First-principles data

With r2SCAN, we obtain for AlGa₄NP₄ (space group R3m) an average electron effective mass of 0.17 mₑ.